A (11-20)-cut slab of AlGaP2 (slab thickness ca. 8 Å, Miller indices {110} referred to the underlying cubic lattice) was studied in DFT-PBE, where its electron affinity (EA) equals 4.28 eV.
The (11-20) surface of Pb3SSeTe (P3m1) (4.4 Å film) was studied in DFT-PBEsol, where its electron affinity (EA) equals 3.40 eV.
Within rev-vdW-DF2, a freestanding sheet of tetragonal SnF4 (No. 139) (number of layers: 1) is found to have an electron affinity (EA) of 6.94 eV.
the (100) monoclinic Pb3S2Se surface (No. 12) (19.3 Å thick) was studied in DFT-PBE, where its electron affinity (EA) equals 4.02 eV.